Calculated properties

alpha-cristobalite SiO$_2$ (101) surface carrying 4.9 × 10¹⁴ single silanols/cm², band of the torsion of OH bonded to Si (2 modes per cell) at the reacting site before the step Hf-O-H* + ZrCl4 → Hf-O-ZrCl3* + HCl (earlier: HfCl4 binds at O-H and loses Cl as HCl, then H2O replaces the grafted group's Cl with OH, releasing HCl (three times)), lateral cell size 1.6 nm² | rev-vdW-DF2 (remark: not checked against measurements) | infrared intensity per cell for polarization perpendicular to the surface: 30 km/mol
H⁺ release on reaction of aqueous [Si(C$_2$H$_4$NO$_2$)(OH)$_4$]⁻ with H$_2$O to form [Si(C$_2$H$_4$NO$_2$)(OH)$_5$]²⁻, ligand, in any protonation state: glycinate | r2SCAN-D4/SMD//B3LYP-D4 with no outer waters and a literature proton hydration energy (remark: the same calculation in ωB97M-V/SMD missed its lab check; the method's mean absolute error on like measurements is 4.0 log units) | pKa value at 25 °C: 23.7
one manganese atom on an unsupported 1H-WS$_2$ monolayer with two neighbouring columns of sulfur removed | HSE06+rVV10 on r2SCAN+rVV10 geometries (remark: not checked against measurements; assumes that the spin changes freely) | barrier to cross the sheet from its landing position: 3.43 eV
alpha-Al$_2$O$_3$ (R-3c, #167), point defect $\mathrm{N_{i}}$, charge +1, spin 1, about C1 symmetry, nucleus: O with 4 Al at 1.87 to 1.99 Å, 2.47 Å from the atom with the most spin | DD-PBE0 on HSE06 geometries (remark: a lower, rearranged state exists; the ground state is unsure) | isotropic hyperfine interaction with the oxygen-17 nucleus: -9.08 MHz | electron–nuclear dipolar coupling constant T for ¹⁷O (A∥ = A$_{iso}$ + 2T): -4.13 MHz | ¹⁷O nuclear quadrupole coupling e²Qq/h: 2.39 MHz | site spin magnetisation (Voronoi-cell integration): 0.042 electrons
unsupported (101) nanosheet comprising 8 cationic layers of t-HfO$_2$ (P42/nmc), both surfaces with 4 × (2 F in place of one O) per 45 Å² cell each, indexed to a 3.6 Å × 3.6 Å × 5.2 Å cell | r2SCAN+rVV10 (remark: not checked against measurements; it may have no barrier to the lower form; only metastable) | interlayer spacing between cation layers 1 and 2 (numbered from the surface with the higher vacuum level): 3.081 Å | interlayer spacing between cation layers 2 and 3 (numbered from the surface with the higher vacuum level): 2.965 Å | interlayer spacing between cation layers 3 and 4 (numbered from the surface with the higher vacuum level): 2.939 Å | interlayer spacing between cation layers 4 and 5 (numbered from the surface with the higher vacuum level): 2.941 Å | interlayer spacing between cation layers 5 and 6 (numbered from the surface with the higher vacuum level): 2.941 Å | interlayer spacing between cation layers 6 and 7 (numbered from the surface with the higher vacuum level): 2.982 Å
bare Rh(111) slab, C atom (bonded to 3 H and Al) of intact adsorbed AlMe2(OiPr), coverage = 1.01/nm2 | r2SCAN ΔSCF on r2SCAN+rVV10 geometries (remark: not checked against measurements; partly dissociated, with a bond stretched by over 18%; at best metastable, as a reacted form is lower) | C 1s BE shift referenced to C with 3 H and one Al as bonded neighbours in Me2Al(OiPr) vapour, after addition of the adsorbate-free substrate's work function: -1.21 eV | initial-state part of the C 1s shift (relative to C bonded to 3 H and Al in gaseous AlMe2(OiPr), after adding the adsorbate-free surface's work function): 0.73 eV | final-state (screening) part of the C 1s shift (relative to C bonded to 3 H and Al in gaseous AlMe2(OiPr), after adding the adsorbate-free surface's work function): -1.94 eV
SrMg (Pm-3m, #221), structure optimized with r2SCAN | r2SCAN + Boltzmann transport with a constant mean free path (remark: not checked against measurements) | transverse ordinary magnetoresistance Δρ/ρ$_0$ (three-axis mean, B × mean free path = 100 T·nm): 1.8 % | transverse ordinary magnetoresistance Δρ/ρ$_0$ (three-axis mean, B × mean free path = 1000 T·nm): 34 % | orbital contribution to the longitudinal magnetoresistance at Bλ = 100 T nm, averaged over x, y and z: 0.42 % | orbital contribution to the longitudinal magnetoresistance at Bλ = 1000 T nm, averaged over x, y and z: 6.8 %
FE o-phase ZrO$_2$ (Pca2_1) containing substitutional Y (12.5% of cations, filling adjacent bc cation planes in turn) and compensating O vacancies (3.12% of O sites), unstrained Zr$_{28}$Y$_4$O$_{62}$ supercell | LDA (remark: not checked against measurements; the polar phase is strongly distorted) | calculated E$_g$ (counting any defect levels): 3.74 eV
gas-phase reaction WF6 → WF5 + F | a collision-limit estimate on ωB97M-V//PBE0-D3(BJ) with Lindemann falloff (remark: not checked against measurements) | log10 of an upper bound on the rate constant in s⁻¹ at 300 °C, in 100 Pa of N$_2$: -24.4
gaseous TeBr2, name: tellurium dibromide | ωB97X-D3(BJ) | Hirshfeld charge on Te: 0.20 e | per-atom Br Hirshfeld charge: -0.10 e
wurtzite GaN (P63mc), As on Ga's site, charge +1, spin 1/2, about C3v symmetry, nucleus: Ga with 4 N at 1.93 to 1.99 Å, 5.17 Å from the atom with the most spin, mean of 3 alike | HSE06 (remark: this charge is never the stable one; the isotropic part lacks core polarization) | ⁶⁹Ga isotropic hyperfine coupling: 29.8 MHz | dipolar hyperfine coupling T(⁶⁹Ga) (A∥ = A$_{iso}$ + 2T): 3.60 MHz
a-InGaZnO$_4$ obtained at a quenching rate of 270 K ps⁻¹, In atom (with a share of the trapped electrons; neighbours O at 2.11, 2.20 and 2.20 Å; nearest metal Zn at 2.87 Å; 3.75 Å from the defect) at an O vacancy holding one H (charge -1; as H on metal; the missing O was bonded to 1 In and 2 Ga; nearest metals Ga at 1.7 Å, Ga at 1.8 Å, In at 2.5 Å, Ga at 3.4 Å and Zn at 3.4 Å) | HSE06 on r2SCAN geometries (remark: such values missed their lab check, which had only other elements; a learned potential made the glass; metals trap two of the electrons, and in HSE06 such forms are almost never as stable as charge +1; includes a lasting rearrangement of the glass) | ¹¹⁵In nuclear quadrupole coupling constant (C_Q): -367 MHz | electric field gradient asymmetry parameter: 0.39
the aqueous cleavage of the Si-N bond of Si(OH)2-NH in the ring Si(OH)2NH(SiH2NH) (a cluster model of silicon nitride) by HF, 3 further explicit waters, etchant at 1 mol/L, direct path with no adduct | ωB97M-V/C-PCM//B3LYP-D4 (remark: this method missed its lab check) | Gibbs free energy of the reactant complex relative to the separated reactants at 25 °C: 10.0 kJ mol⁻¹ | ΔG$_{TS}$ vs. isolated reactants (Si–F formation + Si–N scission, T = 25 °C): 26.3 kJ mol⁻¹ | G$_{rel}$ of the product complex (25 °C, reference: infinitely separated reactants): -109.3 kJ mol⁻¹
amorphous In-Ga-Zn oxide (In:Ga:Zn = 1:3:2), Zn atom (bonded to 3 O and 1 H; to 4 O without the defect; 1.71 Å from the defect) at an O vacancy holding two H (charge 0; as two H on metals; the missing O was bonded to 2 Ga and 1 Zn; nearest metals Ga at 1.7 Å, Zn at 2.0 Å, Ga at 2.0 Å, Ga at 3.1 Å and In at 3.4 Å) | r2SCAN (remark: not checked against measurements; a learned potential made the glass; with the core hole its sign may differ) | initial-state Zn 1s core-level binding energy shift relative to the Zn average in the defect-free film: 0.72 eV | defect-induced initial-state shift in the Zn 1s binding energy of the same atom: 0.65 eV
pristine RuAl(110), F atom (bonded to N; one of 3 alike) of intact adsorbed NF3, coverage = 1.00/nm2 | r2SCAN on r2SCAN+rVV10 geometries (remark: at best metastable, as a reacted form is lower) | F Bader charge (ground state): -0.31 e | final-state Bader charge of F, including the core-hole charge: 0.11 e | ΔN$_{Bader}$ of the adsorbate (core-hole state minus ground state, overestimates charge transfer): 0.79 | range of initial-state F 1s core-level shifts among like atoms (max − min): 0.31 eV
reaction MoOCl4* + SiCl3* → MoOCl3* + SiCl4* on Si-terminated hexagonal MoSi2(10-11) | harmonic transition-state theory on RPBE//rev-vdW-DF2 (remark: further bonds break past the saddle) | log10 of the forward rate coefficient in s⁻¹ per surface site at 200 °C, for unit coverages of the reactants: 3.1 | log10 of the forward rate coefficient in s⁻¹ per surface site at 300 °C, for unit coverages of the reactants: 4.9 | log10 of the forward rate coefficient in s⁻¹ per surface site at 400 °C, for unit coverages of the reactants: 6.2 | log10 of the reverse rate coefficient in s⁻¹ per surface site at 300 °C, for unit coverages of the reacting species: 0.1
IrO(chd) adsorbed on Ir(211), chd: 1,3-cyclohexadiene | r2SCAN+rVV10//rev-vdW-DF2 (remark: the same calculation in rev-vdW-DF2 missed its lab check) | formation energy referenced to solid Ir and gas-phase CH$_4$, H$_2$O and H$_2$: 4.95 eV
amorphous 1:1:4 indium-gallium-zinc oxide, Zn atom (neighbours O at 1.94, 1.99 and 2.09 Å; H at 1.80 and 1.95 Å; nearest metal Zn at 2.96 Å; 1.8 Å from the defect) at an O vacancy holding two H (charge +1; as two H on metals; the missing O was bonded to 2 In and 2 Zn; nearest metals Zn at 2.0 Å, In at 2.0 Å, Zn at 2.2 Å, In at 2.9 Å and Ga at 3.0 Å) | r2SCAN (remark: a learned potential made the glass; the structure isn't a minimum in HSE06; the isotropic part lacks core polarization; this form is never the stable one in HSE06) | isotropic ⁶⁷Zn hyperfine coupling constant: -32.1 MHz | zinc-67 principal hyperfine parameter A of smallest magnitude: -21.0 MHz | ⁶⁷Zn hyperfine tensor eigenvalue of second-largest magnitude: -31.2 MHz | principal ⁶⁷Zn HFCC (largest in magnitude): -43.9 MHz
adsorbate-free Pt(111), one impact of a neutral 14.3 eV Xe atom, 45° off-normal incidence, aimed along a line 1.69 Å from one top-layer Pt atom and 0.41 Å from another, substrate temperature 0 K, depths relative to the highest substrate atom, negative above it | r2SCAN molecular dynamics (remark: one trajectory, not a mean) | projectile kinetic energy at 77.5 fs: 9.85 eV | projectile kinetic energy at 91.4 fs: 9.42 eV | projectile kinetic energy at 128.8 fs: 7.97 eV | projectile kinetic energy at 165.8 fs: 8.63 eV | projectile kinetic energy at 202.2 fs: 8.67 eV | projectile kinetic energy at 238.6 fs: 8.62 eV
Ru(0001) (clean surface), HfCl4 adsorbed on a full inhibitor layer of ethanol (bound by EtOH → C2H5O* + ½ H2; 5.7 per nm²), 1.57 nm² surface unit cell, gas-phase pressure of 10 Pa | transition-state theory on rev-vdW-DF2//r2SCAN+rVV10 (remark: not checked against measurements; it binds more strongly between the inhibitors; with estimated vibrations) | log10 θ$_{mol}$,eq (fractional, non-reactive) at 250 °C: -12.0
amorphous form of Ga$_2$O$_3$, O atom (bonded to 2 Ga; 3.15 Å from the defect) at an O vacancy (charge 0; the missing O was bonded to 4 Ga; nearest metals Ga at 1.5 Å, Ga at 1.8 Å, Ga at 2.3 Å, Ga at 2.3 Å and Ga at 3.4 Å) | HSE06 on r2SCAN geometries (remark: such values missed their lab check; a learned potential made the glass) | ¹⁷O quadrupolar coupling constant C_Q: -6.34 MHz
in-plane Te divacancy in free-standing monolayer GaTe | HSE06 (remark: such values missed their lab check) | (0/+) defect level above the top of the valence band: 0.39 eV | (0/+) defect level below the bottom of the conduction band: 1.79 eV | position of the +1/0 defect transition level relative to E$_{vac}$: -5.34 eV | (−/0) defect level above the top of the valence band: 1.35 eV | (−/0) defect level below the bottom of the conduction band: 0.82 eV | position of the 0/-1 defect transition level relative to E$_{vac}$: -4.38 eV
AlN (P6$_3$mc, #186), inversion boundary (IDB* model) with (10-10) boundary plane, 2% biaxial tensile strain in the plane, periodic repeat of 30 Å | r2SCAN (remark: not checked against measurements) | calculated BGN: 0.075 eV | valence-band offset relative to the perfect crystal (positive when the edge is higher): 0.069 eV | conduction-band-edge shift with respect to the defect-free crystal, ΔE$_{CBM}$: -0.006 eV
gaseous GeCl3(NHMe)⁻, doublet, anion of: trichloro(methylamino)germane | ωB97X-D3(BJ) | Hirshfeld charge on Ge: 0.26 e | Hirshfeld q$_{min}$(Cl): -0.37 e | Hirshfeld charge of the most positive chlorine atom: -0.29 e | Hirshfeld charge on the methylamido ligand: -0.25 e | Hirshfeld spin on Ge: 0.47 | lowest integrated spin density on a single Cl atom (Hirshfeld partitioning): 0.09